Calculated properties

[HSE] Li3PSe4 [P-43m, cubic]: electron effective mass m* = 0.71 m₀
[rev-vdW-DF2] 1T-TaSe2, +1.6% uniaxial strain along [11-20] (remark: without LO-TO splitting): top zone-centre optical mode = 259 cm-1
[PET-OMat-S (machine-learned potential)] Sr3Ca5N4Se [Cm, monoclinic] (remark: doubtful: the cell and its end members may not have kept one structure): enthalpy of mixing ΔH_mix from the F-43m end members Ca8N4Se and Sr8N4Se = -19.82 meV per atom
[GGA-PBEsol] ordered LiIn0.5Ga0.5O2 [I-4, tetragonal]: average volume per atom = 11.8 Å3/atom
[GGA-PBEsol] FeGa [Pm-3m, cubic]: density of states N(E) averaged over approximately EF ± 0.2 eV = 1.147 states/eV per atom, average Fermi velocity = 2.774 10⁵ m/s, spin polarization near EF = -74.15 %, maximum atom-resolved spin moment = 0.748 μ_B
[HSE03+SOC] WTiMo2Te8 [Pmm2, orthorhombic]: calculated bandgap = 0.00 eV
[GGA-PBEsol] CaAl2Bi2 [R-3m]: formation energy from the elements = -0.23 eV/atom
[r²SCAN] KTlSn2Br6 [R3, rhombohedral] (remark: without LO-TO splitting): top zone-centre optical mode = 175 cm-1